- LiCa₄B₃N₆ (#229), neutral Hᵢ defect, simulation box of 28 atoms: DSH calculated E_gap (HOMO-LUMO) 1.716 eV, net spin magnetisation per cell 1 μ_B, largest on-site spin moment 0.150 μ_B
- K2CdAsH (P21/m), Ga substituting for Cd, 1 in 8: DSH calculated E_gap (HOMO-LUMO) 0.000 eV
- chromium disilicide (#70), neutral Cr_Si defect, simulation box of 36 atoms: PBEsol calculated E_gap (HOMO-LUMO) 0.000 eV
- Ga₇BAs₄Sb₄ (#1): N12 calculated E_gap (HOMO-LUMO) 0.050 eV
- Hg8SeTe7 (P-42m), Ga substituting for Hg (next to 1 Se and 3 Te), 6.25% Ga: HSE06 calculated E_gap (HOMO-LUMO) 0.000 eV
- Ru₄Al₇Sb (#1), intermediate defect pair: HSE06 calculated E_gap (HOMO-LUMO) 0.000 eV
- Ga₅Al₂Sb₇ (#119), Sn_Sb defect (site 4 of 4), doped with 7.14% tin: BLYP calculated E_gap (HOMO-LUMO) 0.000 eV
- Ga₈Te₂Se₅S (#1), Cl_Te defect (site 2 of 2), 1 of 4 replaced: r2SCAN+D3(BJ) calculated E_gap (HOMO-LUMO) 0.000 eV
- SnSiGe₂ (#8): PBEsol calculated E_gap (HOMO-LUMO) 0.046 eV
- CaMn₂Bi₂ (#164), neutral Vac_Bi defect, simulation box of 30 atoms: r2SCAN calculated E_gap (HOMO-LUMO) 0.000 eV
- InAl₃P₃As (#25), neutral P_In defect, simulation box of 32 atoms: PBEsol+D3(BJ) (remark: doubtful: the k-points may have missed a band edge, or a crossing of bands) calculated E_gap (HOMO-LUMO) 0.075 eV
- Cd₂SeTe (#122), S_Te defect, 1 of 8 replaced: DD-RSH-CAM calculated E_gap (HOMO-LUMO) 1.485 eV
- Y₃RuI₃ (#11), Sc_Y defect (12-fold site), 1 of 12 replaced: r2SCAN calculated E_gap (HOMO-LUMO) 0.000 eV
- Ca₂AlBiO₆ (#14): LDA calculated E_gap (HOMO-LUMO) 1.798 eV
- In₈PAs₃Sb₄ (#25): HSE06 calculated E_gap (HOMO-LUMO) 0.146 eV
- Hg7ZnTe8 (Pm), P substituting for Te (site 4 of 8), 1 in 16: HSE06 calculated E_gap (HOMO-LUMO) 0.000 eV